| Compound | System | Functional | Remark | Free-surface segregation energy from a substitutional site in bulk Cu (negative if bound) (solute on the SiC fracture surface) [eV] |
|---|---|---|---|---|
| Sn at the coincidence interface of Cu(111) with Si-terminated 3C-SiC(111) | one solute atom per 0.72 nm², matched at 13:9 surface cells, rotated by 13.9°, SiC strained by -1.4% and -1.4% | r2SCAN | not checked against measurements; an idealized interface, with no sites tried inside the SiC; the conductor would break within itself first; includes a transfer of charge that parted faces wouldn't have | -1.96 |